Computed values

Crystal & Symmetry & System & Functional & Result \\
\hline
Sr2RuSbO6 & P21/c & 99Ru Mössbauer spectrum & r2SCAN & Ru Mössbauer isomer shift with respect to ruthenium metal -0.69 mm/s; quadrupolar coupling constant at the Ru nucleus -1.31 mm/s; principal EFG component Vzz at the Ru site -16.9 ×10²¹ V/m²; EFG asymmetry parameter η at the Ru site 0.40 \\
TlZnInS3 & P21/m & - & r²SCAN+rVV10 shifted to the HSE06 gap & n(589 nm) at 28° from c 2.74; n (E ∥ b, λ = 589 nm) 2.82; index of refraction at 589 nm along a principal axis tilted 11° from a 2.94 \\